Calculated properties

Experiment gives KNbO3 (Amm2) an electronic permittivity of 4.5 (single crystal, at 1060 nm, square of refractive index at 1.06 um), a refractive index of 2.33 (at 633 nm) and a size of the birefringence of 0.1478 (single crystal). We ran DFT-PBE on rhombohedral KNbO3 (R3m) and found that its frequency of the lowest Γ-point optical mode (negative values denote imaginary frequencies) is 173.7 cm^-1, its relative permittivity ε_r (electronic contribution, averaged over directions) is 5.122, its direction-averaged n(0) is 2.263 and its linear birefringence (e-ray index minus o-ray index) is -0.124.
We ran DFT (LDA) on B2Te5 (I4/m) and found that its frequency of the lowest Γ-point optical mode (negative values denote imaginary frequencies) is 88.15 cm^-1.
We ran AM05 on cesium lithium tungstate (CsLiWO4) (F-43m) and found that its frequency of the lowest Γ-point optical mode (negative values denote imaginary frequencies) is -90.81 cm^-1.
When ScInN2 (P3m1) (-3% biaxial strain in the (0001) plane, other dimensions held) is calculated with revPBE+D3(BJ)-ATM, the frequency of the lowest Γ-point optical mode (negative values denote imaginary frequencies) is 104.8 cm^-1 and the relative permittivity ε_r (electronic contribution, averaged over directions) is 6.556.
When YInAl2N4 (P4/mmm) is calculated with PET-OMat-S+D3(BJ) (machine-learned potential), the frequency of the lowest Γ-point optical mode (negative values denote imaginary frequencies) is -235.6 cm^-1.
We ran PET-OMat-S+D3(BJ) (machine-learned potential) on Al3B3As4P2 (Amm2) and found that its frequency of the lowest Γ-point optical mode (negative values denote imaginary frequencies) is -206.4 cm^-1.
When GaAlPSb (Pmm2) (+1% equibiaxial strain in (010)) is calculated with DFT-r2SCAN, the frequency of the lowest Γ-point optical mode (negative values denote imaginary frequencies) is 84.68 cm^-1.
When potassium aluminum molybdate (KAlMo2O8) (P-3m1) (at 1.5 GPa) is calculated with DFT-PBEsol, the frequency of the lowest Γ-point optical mode (negative values denote imaginary frequencies) is -35.19 cm^-1, the relative permittivity ε_r (electronic contribution, averaged over directions) is 3.191, the direction-averaged n(0) is 1.786 and the linear birefringence (e-ray index minus o-ray index) is -0.045.
When AgCu5Al2 (Amm2) is calculated with SevenNet-l3i5 (machine-learned potential), the frequency of the lowest Γ-point optical mode (negative values denote imaginary frequencies) is 67.60 cm^-1.
We ran MACE-MPA-0+D3(BJ) (machine-learned potential) on magnesium cadmium zinc telluride (MgCd2ZnTe4) (Cm) and found that its frequency of the lowest Γ-point optical mode (negative values denote imaginary frequencies) is 25.88 cm^-1.
We ran DFT-PBEsol on Zn2SSe (R3m) and found that its frequency of the lowest Γ-point optical mode (negative values denote imaginary frequencies) is 60.91 cm^-1.
We ran DFT-PBEsol on KLuS2 (R-3m) (-3% biaxial strain in the (10-10) plane) and found that its frequency of the lowest Γ-point optical mode (negative values denote imaginary frequencies) is 111.3 cm^-1, its relative permittivity ε_r (electronic contribution, averaged over directions) is 5.316 and its direction-averaged n(0) is 2.305.
We ran Stillinger-Weber (force field) on Cd4HgSe5 (Imm2) and found that its frequency of the lowest Γ-point optical mode (negative values denote imaginary frequencies) is 52.39 cm^-1.
When lutetium fluoride (LuF3) (P-3m1) (uniaxial [0001] strain of -1.2%) is calculated with PBE+D3 (remark: doubtful), the frequency of the lowest Γ-point optical mode (negative values denote imaginary frequencies) is 113.9 cm^-1.
We ran DFT-r2SCAN on scandium aluminum nitride (ScAlN2) (P4/mmm) (remark: doubtful) and found that its frequency of the lowest Γ-point optical mode (negative values denote imaginary frequencies) is 171.2 cm^-1.
When hafnium ditelluride (HfTe2) (P-3m1) is calculated with PBE+D3(BJ), the frequency of the lowest Γ-point optical mode (negative values denote imaginary frequencies) is 102.7 cm^-1.